Compound & Symmetry & Case & Method & Remark & Result \\
\hline
AlBN$_{2}$ & No. 160 & (11-20) slab, 8.5 Å film & PW91 & doubtful: it includes the strain energy of another functional's geometry & surface energy per unit area 1.41 J/m² \\
AlGa$_{4}$As$_{5}$ & No. 82 & neutral Al on the As site (next to 1 Al and 3 Ga), 30-atom cell & DFT-PBE & doubtful & net μ$_{spin}$ per cell 0.286 μB; maximum site-projected spin moment 0.023 μB \\
NbSe$_{4}$ & No. 124 & - & DFT-PBE & - & density of states N(E) averaged over approximately E$_{F}$ ± 0.4 eV 0.273 states/eV per atom \\
In$_{3}$PAs$_{2}$ & No. 119 & (100) slab, 4.3 Å film & rev-vdW-DF2 & - & conduction band minimum below the vacuum level 3.66 eV \\
B$_{6}$AlInP$_{4}$As$_{4}$ & No. 1 & - & DFT-PBEsol & - & density ρ 4.379 g cm⁻³; avg. NN distance r$_{NN}$ 2.061 Å; cell parameter a 5.989 Å; lattice parameter b 6.749 Å; c-axis lattice parameter 7.095 Å; average distance between Al and its 4 nearest neighbours 2.358 Å \\
hawleyite (cadmium sulphide) & - & (110) slab, 8.2 Å film & DFT-PBE & doubtful: it includes the strain energy of another functional's geometry & surface energy per unit area 0.34 J/m² \\
L10 PdAu & P4/mmm & (110) surface, 10.0 Å film & DFT (r2SCAN) & doubtful & density of states N(E) averaged over approximately E$_{F}$ ± 0.2 eV 0.759 states/eV per atom \\
NbTi$_{2}$Hf$_{2}$N$_{5}$ & No. 44 & (010) slab, 8.8 Å film & DFT-PBEsol & doubtful & density of states N(E) averaged over approximately E$_{F}$ ± 0.2 eV 0.368 states/eV per atom \\